DFT results

amorphous SiO2 with 4.1 Si-CH3 per nm², C atom (in a molecule with no bond to the surface; bonded to 3 C) of intact adsorbed benzaldehyde, coverage 0.69 per nm² by PBEsol ΔSCF on r2SCAN+rVV10 geometries (remark: its lab check passed, but had no case like this; one small patch, and a learned potential made the glass; at best metastable, as a reacted form is lower) → C 1s binding energy (referenced to the vacuum level of the adsorbate-free surface, calibrated to one measured line) 289.77 eV